Compound, Symmetry, System, Theory, Remark, Result
wurtzite GaN, P63mc, "Ge on Ga's site next to Li on Ga's site, net spin 1 μB at charge 0 and 0 μB at charge -1", DFT (r2SCAN), such values missed their lab check, "effective phonon energy ħΩ in charge state 0, along the 0/-1 configuration coordinate 30 meV; energy released on relaxing charge state -1 from the equilibrium geometry of charge state 0 to its own 0.58 eV; electron–phonon coupling strength (Huang–Rhys factor) in charge state -1, from the geometry of charge state 0 12; effective phonon energy ħΩ in charge state -1, along the 0/-1 configuration coordinate 44 meV; PL FWHM (0 K, electron capture, initial charge 0) 0.45 eV"
monoclinic zirconium oxide, -, "point defect As_O, at the O site with 3 Zr neighbors (average distance 2.09 Å), spin moment 1 μB in the +6 charge state and 0 μB in the +5 charge state, with the +6 charge state in a metastable structure", hybrid DFT (HSE06), it has rearranged away from the named sites; one charge is never the lowest (negative U); an unsure charge correction; such values missed their lab check, "effective phonon energy ħΩ in charge state +6, along the +6/+5 configuration coordinate 37 meV; energy released on relaxing charge state +5 from the equilibrium geometry of charge state +6 to its own 1.31 eV; electron–phonon coupling strength (Huang–Rhys factor) in charge state +5, from the geometry of charge state +6 30; effective phonon energy ħΩ in charge state +5, along the +6/+5 configuration coordinate 39 meV; PL FWHM (0 K, electron capture, initial charge +6) 0.61 eV"
C-type yttrium(III) oxide, -, "point defect Co_Y, at the Y site with 6 O neighbors (average distance 2.28 Å), spin moment 5 μB in the +3 charge state and 6 μB in the +2 charge state", DFT (r2SCAN), the same atoms are lower as another defect; may be a broken-symmetry spin state; the spin is unsure; one charge would lose its carrier to a band; such values missed their lab check, "effective phonon energy ħΩ in charge state +3, along the +3/+2 configuration coordinate 25 meV; energy released on relaxing charge state +2 from the equilibrium geometry of charge state +3 to its own 0.81 eV; electron–phonon coupling strength (Huang–Rhys factor) in charge state +2, from the geometry of charge state +3 22; effective phonon energy ħΩ in charge state +2, along the +3/+2 configuration coordinate 28 meV; PL FWHM (0 K, electron capture, initial charge +3) 0.40 eV"
m-hafnium dioxide, -, "Ba_Hf-Ta_Hf, net magnetization 0 μB (q = +1), 1 μB (q = 0)", hybrid DFT (HSE06), one charge is never the lowest (negative U); such values missed their lab check, "effective phonon energy ħΩ in charge state +1, along the +1/0 configuration coordinate 46 meV; energy released on relaxing charge state 0 from the equilibrium geometry of charge state +1 to its own 4.02 eV; electron–phonon coupling strength (Huang–Rhys factor) in charge state 0, from the geometry of charge state +1 130; effective phonon energy ħΩ in charge state 0, along the +1/0 configuration coordinate 30 meV"
InGaZnO4, P2/m, "Al on Zn's site next to Li on Zn's site, with its cations ordered, net spin 1 μB at charge +1 and 0 μB at charge 0", DD-r2SCAN, such values missed their lab check, "effective phonon energy ħΩ in charge state +1, along the +1/0 configuration coordinate 25 meV; energy released on relaxing charge state 0 from the equilibrium geometry of charge state +1 to its own 1.56 eV; electron–phonon coupling strength (Huang–Rhys factor) in charge state 0, from the geometry of charge state +1 45; effective phonon energy ħΩ in charge state 0, along the +1/0 configuration coordinate 31 meV; PL FWHM (0 K, electron capture, initial charge +1) 0.48 eV"
ordered Hf0.5Zr0.5O2, "Pc, No. 7", "Mg_Hf-V_O, O site, CN = 2 Hf + 1 Zr, ⟨d⟩ = 2.11 Å, M = 0 μB (q = +2) and 1 μB (q = +1)", DD-r2SCAN, one charge is never the lowest (negative U); one vibration describes it poorly; such values missed their lab check, "effective phonon energy ħΩ in charge state +2, along the +2/+1 configuration coordinate 65 meV; effective phonon energy ħΩ in charge state +1, along the +2/+1 configuration coordinate 29 meV"